compound; symmetry; functional; result
Zn5Au12Cu2; No. 12; r2SCAN meta-GGA; "mean Cu Bader volume 12.4 Å³; mean Au Bader volume 19.4 Å³; mean Zn Bader volume 11.7 Å³"
Au4CuPd2; No. 12; r2SCAN meta-GGA; "mean Pd Bader volume 15.2 Å³; mean Cu Bader volume 11.4 Å³; mean Au Bader volume 17.4 Å³"